Computed values

[r2SCAN+U] KAgV2Te2O12 (Cm): volume per atom = 14.7 Å3/atom
[rev-vdW-DF2] NaBeB4 (#63): volume per atom = 9.5 Å3/atom
[r2SCAN+U] Ti2WO7 (#12): volume per atom = 12.7 Å3/atom
[r2SCAN+rVV10] Ge3P7Se3 (P21): volume per atom = 22.0 Å3/atom
[r2SCAN meta-GGA] MoGeAs (Cm): volume per atom = 16.9 Å3/atom
[r2SCAN+U] La5Co3NbO13 (P21): volume per atom = 13.3 Å3/atom
[r2SCAN+U] Nb3VO5 (#2): volume per atom = 12.1 Å3/atom
[r2SCAN+rVV10] CaAg2(O2)Br2 (C2/m): volume per atom = 19.2 Å3/atom
[rev-vdW-DF2] SiN2S3O14 (#150): volume per atom = 15.1 Å3/atom
[r2SCAN+rVV10] GaSiAsSe (#160): volume per atom = 23.7 Å3/atom
[DFT (PBEsol)] Na2Zn15Al2 (#166): volume per atom = 15.7 Å3/atom
[r2SCAN meta-GGA] Zr3Ta2Ge3 (#193): volume per atom = 18.5 Å3/atom